Calculated properties

## CoNi2Ga6 in P-3m1, neutral Co-on-Ni antisite, 36-atom cell, from the pure elements
r²SCAN results
formation enthalpy: 0.65 eV

## K3Ag2F7 in Ccce, neutral F vacancy (site 2 of 3), 24-atom cell, from the pure elements
PET-MAD-S 1.6 (machine-learned potential) results
remark: doubtful
formation enthalpy: 2.91 eV

## WTi2VC4 in R-3m, no. 166, neutral vanadium on the W site, 32-atom supercell, elemental reference states
PET-MAD-S 1.6 (machine-learned potential) results
formation enthalpy: -1.40 eV

## K3Cu2O4 in Cmcm, neutral H interstitial, 36-atom cell, from the pure elements
r²SCAN results
formation enthalpy: -0.24 eV

## Mn2Au3 in Fmmm, no. 69, neutral Mn on the Au site (14-fold site), Mn-rich case, periodic cell with 30 atoms
GGA-PBEsol results
formation enthalpy: 0.94 eV

## Zr2AgAl in P4/mmm, no. 123, neutral Zr on the Ag site, 32-atom supercell, elemental reference states
r²SCAN results
formation enthalpy: 0.94 eV

## LiTlZnSe2 in C2/m, no. 12, neutral Zn on the Tl site, 30-atom supercell, elemental reference states
LDA results
remark: doubtful: it includes the strain energy of another functional's geometry
formation enthalpy: 1.39 eV

## CaF2 in Pnma, neutral H interstitial, 24-atom cell, Ca-rich
r²SCAN results
formation enthalpy: 3.34 eV